Ba4B2N4O [Cmce], substitutional gallium on the boron site, substitution level 1/8; DFT-HSE06; substitution energy 3.99 eV
BaSi2 [P4332], Pb substituting for Si, 1 in 32; DFT-r2SCAN; substitution energy 0.40 eV
CoPt2 [I4/mmm], substitutional palladium on the platinum site, substitution level 1/18; DFT-PBEsol; substitution energy 0.09 eV
Zr3AlN2 [P63/mmc], substitutional niobium on the zirconium site (6-fold site), substitution level 1/24; optPBE-vdW; substitution energy 1.54 eV
Nb5Te [C2/m], substitutional iodine on the tellurium site, substitution level 1/4; DFT-PBEsol; substitution energy 1.45 eV
LaSc2In3 [P4/mmm], substitutional titanium on the scandium site, substitution level 1/8; DFT-HSE06; substitution energy 1.18 eV
gamma′-Pt3Al, substitutional manganese on the platinum site, substitution level 1/24; DFT-r2SCAN; substitution energy -0.81 eV
In2Bi2Se5 [P-3m1], substitutional gallium on the indium site, substitution level 1/14; r2SCAN+D3(BJ) (remark: doubtful: it includes the strain energy of another functional's geometry); substitution energy 0.20 eV
La2MnRh3Sb4 [C222], Ag substituting for Rh (5-fold site), 1 in 9; DFT-PBEsol; substitution energy 1.26 eV
Ta2Co3Al3 [P-4m2], substitutional copper on the cobalt site (next to 4 Al, 4 Co and 4 Ta), substitution level 1/12; PET-OMat-S (machine-learned potential); substitution energy 0.42 eV
Cd5Hg3S4Se4 [R3m], substitutional arsenic on the selenium site (site 2 of 4), substitution level 1/12; PET-MAD-S 1.6 (machine-learned potential); substitution energy 1.26 eV
2H-MoS2 [P63/mmc], Co substituting for Mo, 1 in 8; r2SCAN+rVV10; substitution energy 3.97 eV
NiAs-type BaO [P63/mmc], Rb substituting for Ba, 1 in 18; SCAN+rVV10 (remark: doubtful: it includes the strain energy of another functional's geometry); substitution energy 3.90 eV
Nb4Sn3 [I4/mmm], substitutional aluminum on the tin site (14-fold site), substitution level 1/15; DFT-r2SCAN (remark: doubtful); substitution energy -0.33 eV
B8 aluminum arsenide, substitutional hafnium on the aluminum site, substitution level 1/18; DFT-HSE06; substitution energy -1.52 eV
Mg3Zn4Se7 [R3m], substitutional sulfur on the selenium site (site 7 of 7), substitution level 1/21; DFT-HSE06; substitution energy -0.35 eV
quadruple perovskite YCr4Cu3O12, substitutional tungsten on the chromium site, substitution level 1/8; DFT-PBEsol; substitution energy -0.95 eV
FeN2 [Pnnm], Ni substituting for Fe, 1 in 8; DFT-PBEsol; substitution energy 0.56 eV
CaPt3PdB [P6/mmm], Au substituting for Pd, 1 in 6; TM (remark: doubtful: it includes the strain energy of another functional's geometry); substitution energy -0.20 eV
Ca3Ga5 [P21/m], Zn substituting for Ga (site 1 of 3), 1 in 20; PET-OMAD-S (machine-learned potential); substitution energy 0.51 eV
V2Ir3Zn [P4/mmm], substitutional gold on the zinc site, substitution level 1/4; r2SCAN+D3(BJ); substitution energy 1.46 eV
InGa2As3 [P1], substitutional tin on the indium site, substitution level 1/6; PBEsol+D3 (remark: doubtful: it includes the strain energy of another functional's geometry); substitution energy 0.53 eV
CoSn2 (cobalt distannide) [I4/mcm], substitutional manganese on the cobalt site, substitution level 1/8; PET-OMat-S (machine-learned potential); substitution energy 0.22 eV
AuCu4In [F-43m], substitutional germanium on the indium site, substitution level 1/4; DFT (LDA) (remark: doubtful: it includes the strain energy of another functional's geometry); substitution energy 0.71 eV
MgCoCrS4 [Imma], Bi substituting for S (next to 2 Co, 1 Cr and 1 Mg), 1 in 16; DFT-PBEsol (remark: doubtful: this method may have relaxed the cell to another structure than the given one); substitution energy 2.35 eV
AgBiF5 [C2/c], substitutional mercury on the silver site, substitution level 1/4; DFT-r2SCAN; substitution energy -0.69 eV
β-Ti3Au [Pm-3n], substitutional niobium on the gold site, substitution level 1/8; OFR2 (remark: doubtful: it includes the strain energy of another functional's geometry); substitution energy 2.20 eV
TiTaCr4 [F-43m], substitutional hafnium on the titanium site, substitution level 1/4; DFT-HSE06; substitution energy 0.31 eV
MgIn2SnAs4 [I-42m], substitutional lead on the indium site, substitution level 1/10; DFT-r2SCAN; substitution energy 1.40 eV
Mg2Cd3S5 [R3m], substitutional silver on the magnesium site (site 1 of 2), substitution level 1/8; AM05 (remark: doubtful: it includes the strain energy of another functional's geometry); substitution energy 3.62 eV
ZrTiSe4 [P2/m], substitutional arsenic on the selenium site (next to 1 Ti and 2 Zr), substitution level 1/16; DFT (LDA) (remark: doubtful: it includes the strain energy of another functional's geometry); substitution energy 1.56 eV
Fe13Ge3 [Pm-3m], substitutional lithium on the germanium site, substitution level 1/6; DFT-r2SCAN (remark: doubtful: it includes the strain energy of another functional's geometry); substitution energy 0.88 eV